First-principles data

According to HSE06, Ge on Al's site next to Sc on Al's site in wurtzite AlN in P63mc (charge 0, spin 1/2, about C1 symmetry, nucleus: N with 2 Al at 1.84 to 1.86 Å, 1 Ge at 1.89 Å and 1 Sc at 2.08 Å, 1.89 Å from the atom with the most spin) (remark: this charge is never the stable one; the sign means little, as η is near 1) has a C$_{Q}$(¹⁴N) of 1.91 MHz and a η$_{Q}$ of 0.94.
According to r2SCAN on HSE06 geometries, the N vacancy complexed with a Mg atom occupying a B lattice site in c-BN (charge -1, spin 1/2, about Cs symmetry, nucleus: N with 4 B at 1.54 to 1.59 Å, 4.12 Å from the atom with the most spin, mean of 2 alike) has a C$_{Q}$(¹⁴N) of -0.20 MHz and a Voronoi atomic spin population ρ of 0.019 electrons.